Al$_{4}$N$_{2}$PAs [I-42m] by PET-OMat-S (machine-learned potential) => volume 15.5 Å³/atom
Hf$_{2}$S$_{3}$Se [Pm] by rVV10 => lowest optical phonon at the zone centre (negative if imaginary) 53.81 cm⁻¹
Au5Si [P-62m] by HSE06 => density of states within about 0.2 eV of the Fermi level 0.289 states/eV per atom
MgPb2SnTeS3 [Pm] by r2SCAN+rVV10 (remark: doubtful: the gap is so narrow that the bands may be inverted) => electron effective mass 0.20 m_e
La$_{2}$PSb [P4/mmm] by PBEsol => bulk modulus 65 GPa
CdHgZn2S4 [Cm], -1.5% uniaxial strain along [010] by sX-LDA => calculated band gap 1.68 eV
Hf$_{2}$TiS$_{6}$ [P-3m1], +1% biaxial strain parallel to (0001) by r2SCAN+D3(BJ) (remark: without LO-TO splitting) => highest zone-center phonon 346 cm-1
BaAuIn$_{3}$ [I4mm] by HSE06 => density of states within about 0.2 eV of the Fermi level 0.354 states/eV per atom
LaCdAsO [P4/nmm] by PBEsol => bulk modulus 70 GPa
Cs$_{2}$Na$_{2}$OAt$_{2}$ [I4/mmm] by HSE06 => formation energy -1.38 eV/atom
Ir$_{2}$Cu$_{2}$Ag [C2/m] by HSE06 => lowest optical phonon at the zone centre (negative if imaginary) 47.16 cm⁻¹
LiYLuF7 [Amm2] by PBEsol => lowest optical phonon at the zone centre (negative if imaginary) -256.2 cm⁻¹, mean electronic relative permittivity 2.096, long-wavelength refractive index (mean over directions) 1.448
Al$_{2}$Ga$_{3}$P$_{4}$Sb [R3m] by r²SCAN => volume 21.9 Å³/atom
CaNiN [P42/mmc] by PBEsol => resistivity from phonons at 300 K (in the basal plane) 2.775 μΩ cm, resistivity from phonons at 300 K (along c) 101.1 μΩ cm, electron-phonon coupling constant λ 0.071, electrons' mean free path at 300 K 33.25 nm
CoPdGe$_{4}$ [R-3m], -3% biaxial strain parallel to (0001) by PBEsol => lowest optical phonon at the zone centre (negative if imaginary) 66.74 cm⁻¹
WZrMo$_{2}$S$_{8}$ [P-6m2] by r²SCAN (remark: doubtful: it includes the strain energy of another functional's geometry) => formation energy -1.05 eV/atom
Li$_{6}$OTe$_{2}$ [P-3m1] by PET-OMat-S (machine-learned potential) => bulk modulus 32 GPa
δ′-Ti$_{2}$N by HSE06 (remark: without LO-TO splitting) => highest zone-center phonon 656 cm-1
CaMnCoP$_{2}$ [I-4m2] by r²SCAN => volume 14.6 Å³/atom
MgZrZnSn [Pmmm] by HSEsol => density of states within about 0.2 eV of the Fermi level 0.271 states/eV per atom, mean Fermi velocity 7.738 10⁵ m/s
Ta$_{6}$Te$_{3}$S [Amm2], -3% uniaxial strain parallel to [010] by r2SCAN+D3(BJ) => lowest optical phonon at the zone centre (negative if imaginary) 26.84 cm⁻¹
InCu$_{4}$Sn [F-43m] by TPSS => density of states within about 0.2 eV of the Fermi level 0.236 states/eV per atom
VTe$_{2}$ [P-3m1], [1-100], [0001] shear strain component = +1.2% by LDA => density of states within about 0.2 eV of the Fermi level 0.845 states/eV per atom, mean Fermi velocity 3.036 10⁵ m/s, largest spin moment on one atom 0.000 μB, spin polarisation near the Fermi level 34.96 %
VFe$_{2}$Ni [P4/mmm], at p = 2.5 GPa by PBEsol (remark: doubtful) => density of states within about 0.2 eV of the Fermi level 0.877 states/eV per atom, mean Fermi velocity 2.864 10⁵ m/s, spin polarisation near the Fermi level -17.50 %, largest spin moment on one atom 1.582 μB